r2SCAN+rVV10 gives Si_2O≡Si dangling bond near the interface in Si(001)/SiO2/HfO2 (0.5 Å into the Si from interface 4, the lower (001) face of Si against SiO2, total charge 0, reaction: Si• + H2O → Si-OH + H) (remark: one path at one site in one model; the released atom ends up bonded, not free; not checked against measurements) an energy of the initial state relative to the neutral dangling bond alone and H2O in the gas of -1.57 eV, an energy of the transition state relative to the neutral dangling bond alone and H2O in the gas of -0.15 eV and an energy of the final state relative to the neutral dangling bond alone and H2O in the gas of -1.71 eV.
a collision-limit estimate on PBE0-D3(BJ) predicts that the gas-phase reaction Fe(nacnac)3 → Fe(nacnac)2 + nacnac (nacnac: N,N'-dimethyl-2,4-pentanediiminato) (remark: not checked against measurements; the functionals disagree widely; a ground state's spin is unsure; at the collision or kT/h limit) has a log10 of an upper bound on the high-pressure rate constant in s⁻¹ (200 °C) of 13.0, a log10 of an upper bound on the high-pressure rate constant in s⁻¹ (300 °C) of 13.1 and a log10 of an upper bound on the high-pressure rate constant in s⁻¹ (400 °C) of 13.1.
r2SCAN + transition-state theory gives interstitial H in amorphous In-Ga-Zn oxide (In:Ga:Zn = 3:2:1) (174-atom sample no. 3) (remark: a learned potential made the glass; not checked against measurements) a ratio of the proton's diffusivity to the deuteron's (at 100 °C) of 2.8, a ratio of the proton's diffusivity to the deuteron's (at 200 °C) of 2.1, a ratio of the proton's diffusivity to the deuteron's (at 300 °C) of 1.8 and a ratio of the proton's diffusivity to the deuteron's (at 400 °C) of 1.6.
HSE06 gives In on the Zn site in zinc-blende ZnSe a distance from the In atom to its nearest neighbour, Se (charge +1) of 2.59 Å and a displacement of the In atom from the lattice site (charge +1) of 0.02 Å.
r2SCAN+rVV10 predicts that the etch step SF6(g) → 2 F (each on 1 Zr) + SF4 (on 1 Zr), where the SF4 is held only through its F, with no bond from its S to the surface (SF6 breaking its S-F bond) on clean ZrN(100) slab (surface area of 1.36 nm² per cell) (remark: its electronic state is in doubt) has a zero-point correction to the reaction energy (from the separated reactants to the product) of -0.13 eV.
B3LYP-D4/C-PCM with no outer waters gives aqueous [Bi(OH)(H2O)5]²⁺ (pentagonal pyramidal, singlet) a highest harmonic wavenumber of 3813 cm-1.
r2SCAN+rVV10 predicts that the reaction SiCl4(g) → SiCl3* + Cl* (dissociative adsorption; SiCl3 goes to the C atom and Cl to the Si atom) at two bonded surface atoms (bare Si and bare C) on otherwise H-covered (11-20) surface of 4H-SiC (A = 1.07 nm² per surface cell) has a length of the new Si-C bond in the product of 1.95 Å and a length of the new Cl-Si bond in the product of 2.09 Å.
optB88-vdW//r2SCAN+rVV10 predicts that the reaction [C6H6N]* + Ru(tmm)(CO)3 → [C6H6N]Ru(tmm)(CO)2* + CO (Ru(tmm)(CO)3 = tricarbonyl(trimethylenemethane)ruthenium) at a full inhibitor layer of aniline (bound by aniline + OH* → C6H6N* + H2O; 3.8 per nm²) on disordered RuO2 adlayer on Ru(0001) with surface OH coverage of 3.8 per nm² (model of native RuOx on Ru) (A = 1.57 nm² per cell) (remark: not checked against measurements; from a constrained structure, not a true saddle; its electronic state is in doubt; one patch of a glass that a learned potential made) has a transition-state energy (relative to the separated reactants) of 2.86 eV and an activation barrier (from the adsorbed state) of 3.51 eV.
harmonic transition-state theory on optB88-vdW//rev-vdW-DF2 gives the reaction Ru(PhEt)* + O* → Ru* + cyclo[C(CH2CH3)CH(O)CHCHCHCH]* on Ru(10-15) (PhEt: ethylbenzene) (remark: the same calculation in rev-vdW-DF2 missed its lab check on barriers; the barrier may be too low, as DFT didn't follow the whole path; a much lower path may exist; only an estimate, as no saddle converged) a log10 of the forward rate constant in s⁻¹ (200 °C, per site at unit coverages) of -16.8, a log10 of the forward rate constant in s⁻¹ (300 °C, per site at unit coverages) of -11.3, a log10 of the forward rate constant in s⁻¹ (400 °C, per site at unit coverages) of -7.5 and a log10 of the backward rate constant in s⁻¹ (300 °C, per site at unit coverages) of 4.2.
transition-state theory on ωB97M-V//r2SCAN+rVV10 gives pivalic acid adsorbed on amorphous SiO2 film surface with an areal OH density of 4.1/nm² (1.45 nm² supercell, gas pressure 10 Pa) (remark: not checked against measurements; one patch of a glass that a learned potential made; the slab has a lower form) a log10 of the equilibrium fractional coverage by the intact molecule, ignoring reactions (250 °C) of -2.7.
harmonic transition-state theory on optB88-vdW//rev-vdW-DF2 gives the loss of one H atom from adsorbed CHNH2 to the Co(0001) surface, leaving CNH2* and H* (remark: the same calculation in rev-vdW-DF2 missed its lab check on barriers; the program warned about an electronic state) a log10 of the forward rate constant in s⁻¹ (200 °C) of 13.0, a log10 of the forward rate constant in s⁻¹ (300 °C) of 13.1, a log10 of the forward rate constant in s⁻¹ (400 °C) of 13.1 and a log10 of the backward rate constant in s⁻¹ (300 °C, per site at unit coverages) of 6.0.
HSE06 on r2SCAN geometries predicts that 3C-SiC:B (F-43m, [B] = 3.0×10²¹ cm⁻³, 6.25% of Si sites) (periodic charge-neutral doping, pristine r2SCAN lattice constants, SOC not included) (remark: this method missed its lab check) has a theoretical change in the band gap on doping (between the host-like band edges) of -0.090 eV.